Computed values

At the HSE06+D3(BJ) level, C4H10Br2CuN10 (P-1) (remark: doubtful) shows an average electron effective mass of 7.53 m_e.

At the r2SCAN+rVV10 level, Mo2 Te6 W1 (#12) shows a mean atomic volume of 27 Å3/atom.

At the HSE06 level, CaLaAuCu (F-43m) shows an average DOS within approximately ±0.2 eV of the Fermi level of 0.523 states/eV per atom and a mean Fermi velocity ⟨v_F⟩ of 6.010 10⁵ m/s.

According to Stillinger-Weber (force field), Zn5SeTe4 (I-4) has a lowest q = 0 optical phonon frequency ν_opt (minus sign if imaginary) of 82.43 1/cm.

At the r2SCAN+rVV10 level, Rh3 V1 (#221) (biaxial ε_∥ = +1.6%, (001) plane) shows a mean Fermi velocity ⟨v_F⟩ of 4.981 10⁵ m/s, a strain energy per atom of 9.555 meV per atom and a mean biaxial stress (tension positive) of 7.046 GPa.

According to PBEsol, Au3 Sb4 Sr2 Zr1 (#115) has a D_calc of 8.771 g/cm³, a mean NN distance of 2.904 Å, a lattice parameter along the a axis of 4.537 Å, a c lattice constant of 12.36 Å and an average first-shell bond length around the Au site of 2.844 Å.

According to TM, Sb5BP6 (C2/m) has a mean atomic volume of 21 Å3/atom.

According to r2SCAN, F5 Pt1 Rb2 (#123) (remark: doubtful: the k-mesh, or the interpolation on it, may be too coarse) has a reflectivity at 589 nm of 50.38 %, an index of refraction n for 589 nm light of 0.188 and a k at 589 nm of 0.323.

According to MACE-MPA-0 (machine-learned potential), Fe5Zn (Cmmm) has a bulk modulus K of 173 GPa.

At the PET-OMAD-S (machine-learned potential) level, CaPtGa6 (P4/mmm) (+0.5% biaxial strain in the (001) plane) shows a mean atomic volume of 19 Å3/atom.

At the LDA level, Zr4In2AlGa (Cmmm) (+2% biaxial strain in the (001) plane) shows an average DOS within approximately ±0.4 eV of the Fermi level of 0.718 states/eV per atom.

According to PBEsol, CaRuFeGe2 (I-4m2) has an average DOS within approximately ±0.2 eV of the Fermi level of 0.751 states/eV per atom, a spin polarisation of the electronic states near the Fermi level of -51.92 %, a highest spin moment of any atom of 1.785 μB, an E_MCA (positive: easy axis, negative: easy plane) of 0.001 meV per atom, a magneto-crystalline anisotropy energy (MAE) per volume (positive values favour an easy axis) of 0.011 MJ/m³ and a local orbital moment on the most magnetic species of 0.056 μB.

At the GAM level, Ba3 Mo1 N3 (#63) shows an average DOS within approximately ±0.4 eV of the Fermi level of 0.467 states/eV per atom.

According to HSE06, AgAlSiTe4 (I-4) (+1.6% uniaxial strain along [001]) has a lattice parameter along the a axis of 6.130 Å, a c lattice constant of 11.61 Å, a D_calc of 5.127 g/cm³, a mean NN distance of 2.586 Å, a minimum first-shell distance around Ag of 2.809 Å and a first-shell Ag bond distance (max.) of 2.809 Å.

According to Stillinger-Weber (force field), Cd2Zn2SeTe3 (Pmm2) has a polycrystalline shear modulus in the Voigt-Reuss-Hill approximation of 22.65 GPa, a Young's modulus E in the Hill approximation of 59.32 GPa, a highest Gamma-point phonon wavenumber of the calculated cell of 294.4 1/cm, a ΔE relative to the Fmm2 configuration of 4.015 meV per atom, a ν_VRH of 0.309 and a polycrystalline longitudinal sound velocity of 3.774 km s⁻¹.

According to AM05+SOC, CoCu5Ni2 (I4/mmm) has an average DOS within approximately ±0.2 eV of the Fermi level of 1.143 states/eV per atom, a highest spin moment of any atom of 1.416 μB and a maximum absolute site-resolved orbital moment m_orb of 0.127 μB.

At the PET-MAD-S 1.6 (machine-learned potential) level, Ca4As2BrI (R-3m) shows a bulk modulus K of 33 GPa.

At the HSE06+D3 level, C6H6Br2N2O (#2) (lattice parameters set to C6H6I2N2O values) shows a mean NN distance of 1.267 Å and an average first-shell bond length around the Br site of 2.330 Å.

At the PBEsol level, Al1 In1 Se6 Zn3 (#146) (biaxial ε_∥ = -1.5%, (0001) plane) shows a mean atomic volume of 24 Å3/atom.

According to HSE06+D3, C4H4O2 (#4) (at a pressure of 1.5 GPa) has an average electron effective mass of 1.59 m_e.

According to r2SCAN, B2 Ce1 Ti2 (#139) has a D_calc of 5.936 g/cm³, a mean NN distance of 2.277 Å, a lattice parameter along the a axis of 3.793 Å, a c lattice constant of 10.01 Å and an average distance from the Ce site to its 16 nearest neighbors of 2.984 Å.

According to r2SCAN+D3(BJ), C6H6N2O2Te (#2) has a D_calc of 2.277 g/cm³, a mean NN distance of 1.184 Å, a lattice parameter along the a axis of 4.889 Å, a unit-cell parameter b of 6.168 Å, a c lattice constant of 13.08 Å and an average distance from the Te site to its 2 nearest neighbors of 2.054 Å.

At the r2SCAN level, CrF3 (Pm-3m) shows an average DOS within approximately ±0.2 eV of the Fermi level of 0.518 states/eV per atom, a mean Fermi velocity ⟨v_F⟩ of 2.311 10⁵ m/s, a spin polarisation of the electronic states near the Fermi level of 99.70 % and a highest spin moment of any atom of 3.070 μB. In experiments on CrF3 (rhombohedral VF3 type, R-3c), the ordered moment is 3 μB (for Cr, neutron diffraction).

At the PBEsol level, Mo4 Nb2 W1 (#42) shows a mean atomic volume of 16 Å3/atom.

According to r2SCAN-L, Ge1 Mn16 Pb1 (#12) has an average DOS within approximately ±0.4 eV of the Fermi level of 1.196 states/eV per atom.

At the PBEsol level, ordered K2LiAl0.5Ga0.5P2 (#23) (biaxial ε_∥ = -0.75%, (001) plane) (remark: doubtful) shows a directionally averaged hole effective mass (harmonic mean) of 1.000 m_e.

According to PBEsol, Fe1 P1 Ta4 (#124) (biaxial ε_∥ = +1.2%, (001) plane) has a mean atomic volume of 16 Å3/atom.

At the HSE06 level, Cs2PbTe2 (Ibam) (-2.4% biaxial strain in the (001) plane) shows a first-shell Te bond distance (max.) of 3.140 Å and an ε_⊥ (normal to the (001) plane) of 1.759 %.

According to HSE06, BaSrSc4O8 (P-31m) has a lattice parameter along the a axis of 5.788 Å, a c lattice constant of 8.081 Å, a D_calc of 3.773 g/cm³ and a mean NN distance of 2.080 Å.

According to r2SCAN, Mg1 Zn1 Zr1 (#129) has a mean atomic volume of 20 Å3/atom.

According to PET-OMat-S (machine-learned potential), Ni3 Ti1 (#11) (remark: without LO-TO splitting) has a top zone-centre optical mode of 278 1/cm.

At the r2SCAN level, Ni1 O1 (#160) (remark: doubtful: two programs disagree under PBEsol) shows an average DOS within approximately ±0.2 eV of the Fermi level of 0.286 states/eV per atom.